Computed values

optPBE-vdW gives SSeZr (C2/m, monoclinic) a formation enthalpy of -1.56 eV per atom. r2SCAN meta-GGA gives Cs2PtS2 (Immm, orthorhombic) a formation enthalpy of -1.12 eV per atom. DFT (PBEsol) gives Cu4MoRh (F-43m, cubic) a formation enthalpy of 0.11 eV per atom. SevenNet-l3i5 (machine-learned potential) predicts that Lu2ScS4 (Cm) has a formation enthalpy of -2.03 eV per atom. OFR2 gives La3SbTe2 (Immm, orthorhombic) (remark: doubtful: it includes the strain energy of another functional's geometry) a formation enthalpy of -1.67 eV per atom. PET-OMat-S (machine-learned potential) predicts that Pb2ZnSnSe4 (R-3m) has a formation enthalpy of -0.47 eV per atom. HSE06 hybrid DFT gives ordered Al0.75Ga0.25Te (Pm-3m, cubic) a formation enthalpy of -0.26 eV per atom. MS1 predicts that Cd3S2Te (Imm2) has a formation enthalpy of -0.56 eV per atom. vdW-DF-cx predicts that AuCuLaMg (R3m, rhombohedral) has a formation enthalpy of -0.42 eV per atom. SCAN+rVV10 predicts that AgInO4Zn2 (I-42m, tetragonal) has a formation enthalpy of -1.32 eV per atom. HSE06 hybrid DFT gives CoTlSi (P21/m) a formation enthalpy of 0.22 eV per atom. Experiment gives GaTe (C2/m) a formation enthalpy of -0.40835 eV/atom (298 K, calorimetry). HSE06+D3(BJ) gives gallium monotelluride (Fmm2, orthorhombic) (remark: doubtful: it includes the strain energy of another functional's geometry) a formation enthalpy of -0.38 eV per atom. r2SCAN meta-GGA predicts that ordered YTaGe0.5Si0.5 (P4mm, tetragonal) has a formation enthalpy of -0.67 eV per atom. PET-MAD-S 1.6 (machine-learned potential) predicts that AuZn4Zr (P6/mmm, hexagonal) has a formation enthalpy of -0.33 eV per atom. DFT (PBEsol) gives Al3C3Y (P63/mmc, hexagonal) a formation enthalpy of -0.34 eV per atom. DFT (PBEsol) gives TiTaMoIr (F-43m) a formation enthalpy of -0.58 eV per atom. PET-MAD-S 1.6 (machine-learned potential) predicts that GaInF4 (C2/c) has a formation enthalpy of -2.58 eV per atom. DFT (PBEsol) predicts that Hf3MgN (Pm-3m, cubic) has a formation enthalpy of -0.71 eV per atom. r2SCAN+rVV10 predicts that Pb2Nb2O7 (Cmc21) has a formation enthalpy of -2.42 eV per atom. optB88-vdW gives As2GeO5 (Cmc21, orthorhombic) (remark: doubtful: it includes the strain energy of another functional's geometry) a formation enthalpy of -1.40 eV per atom. HSE06 hybrid DFT gives GeInIr2 (P4/mmm, tetragonal) a formation enthalpy of -0.25 eV per atom. HSE06 hybrid DFT predicts that CaGa3La2 (P4/mmm, tetragonal) has a formation enthalpy of -0.55 eV per atom. DFT-LDA predicts that InNiSn (Ima2, orthorhombic) (remark: doubtful: it includes the strain energy of another functional's geometry) has a formation enthalpy of -0.20 eV per atom. SCAN+rVV10 predicts that N2RuSr2 (I4/mmm, tetragonal) has a formation enthalpy of -0.67 eV per atom. MACE-MPA-0 (machine-learned potential) predicts that Br2O2Pb4S (C2/m, monoclinic) has a formation enthalpy of -1.11 eV per atom. DFT (PBEsol) predicts that Ag2As (P4/nmm, tetragonal) has a formation enthalpy of 0.13 eV per atom. DFT (PBEsol) gives Au5Pd (Cmmm, orthorhombic) a formation enthalpy of -0.06 eV per atom. r2SCAN+D3(BJ) predicts that PdS4SeSn2Te (P1, triclinic) has a formation enthalpy of -0.43 eV per atom. r2SCAN meta-GGA predicts that ordered AgInZrTe2.5Se0.5 (Pm, monoclinic) has a formation enthalpy of -0.67 eV per atom. MACE-MPA-0 (machine-learned potential) gives BeCdSe2 (Pna21, orthorhombic) a formation enthalpy of -0.68 eV per atom. DFT (PBEsol) predicts that CaLaNS (R3m, rhombohedral) has a formation enthalpy of -1.76 eV per atom. AM05 gives NaAgGa2Te4 (I-4) a formation enthalpy of -0.37 eV per atom.